Calculated properties

Calculations on Zn5PbS6 in P3m1, No. 156 with DFT-PBE yield a heat of formation of -0.73 eV/atom.
With DFT-PBE, we obtain for GeSnO4 in P63mc, No. 186 a heat of formation of -1.35 eV/atom.
With PET-MAD-S 1.6 (machine-learned potential), we obtain for Sn2Ge3SiN8 in Pm a heat of formation of -0.16 eV/atom.
With DFT-PBEsol, we obtain for InSc2N3 in C2/m, No. 12 a heat of formation of -1.31 eV/atom.
With DFT-PBE, we obtain for AlGaIn2N4 in I-4, No. 82 a heat of formation of -0.36 eV/atom.
With MACE-MPA-0 (machine-learned potential), we obtain for HgPbSe2 in R-3m, No. 166 a heat of formation of -0.30 eV/atom.
With DFT-PBE, we obtain for Mg2NiCu in P63mc a heat of formation of -0.10 eV/atom.
Calculations on InPd2P in Pmn21, No. 31 with MS2 (remark: doubtful: it includes the strain energy of another functional's geometry) yield a heat of formation of -0.43 eV/atom.
Calculations on VTiO4 in Pmc21, No. 26 with DFT-r2SCAN (remark: doubtful: it includes the strain energy of another functional's geometry) yield a heat of formation of -2.91 eV/atom.
With AM05, we obtain for defect chalcopyrite In2CdTe4 in I-4, No. 82 a heat of formation of -0.33 eV/atom.
With PET-OMAD-S (machine-learned potential), we obtain for MoWN2 in P-6m2, No. 187 a heat of formation of -0.51 eV/atom.
With DFT-PBEsol, we obtain for V2Nb5C3N4 in Imm2, No. 44 a heat of formation of -0.92 eV/atom.
With MS2, we obtain for InTi in P4/mmm, No. 123 a heat of formation of -0.26 eV/atom.
Calculations on AuO2 in R-3m, No. 166 with MACE-MPA-0 (machine-learned potential) (remark: doubtful: it includes the strain energy of another functional's geometry) yield a heat of formation of 0.02 eV/atom.
Calculations on MoNiP in P-62m, No. 189 with optB88-vdW (remark: doubtful: it includes the strain energy of another functional's geometry) yield a heat of formation of -0.21 eV/atom.
Calculations on K4Cl3Br in R-3m, No. 166 with RPBE+D3 (remark: doubtful: it includes the strain energy of another functional's geometry) yield a heat of formation of -2.10 eV/atom.
With DFT-PBEsol, we obtain for NiRuHfSi2 in I-4m2, No. 119 (remark: doubtful: it includes the strain energy of another functional's geometry) a heat of formation of -0.76 eV/atom.
Calculations on Sc2SSe2 in P-6m2, No. 187 with DFT-PBE yield a heat of formation of -1.53 eV/atom.
Calculations on AlScN2 in Cm, No. 8 with RPBE yield a heat of formation of -1.49 eV/atom.
With DFT-PBE, we obtain for LaScSb2O6 in R3m a heat of formation of -2.36 eV/atom.
With DFT (LDA), we obtain for CrMo2N3 in Cmc21, No. 36 (remark: doubtful: it includes the strain energy of another functional's geometry) a heat of formation of -1.05 eV/atom.
With DFT-PBE, we obtain for MoTiSi2 in Pmc21, No. 26 a heat of formation of -0.49 eV/atom.
Calculations on Li2RhScO4 in P-3m1 with DFT-PBEsol yield a heat of formation of -2.02 eV/atom.
With PBE+U, we obtain for Co2Si2O7 in C2/c, No. 15 a heat of formation of -2.29 eV/atom.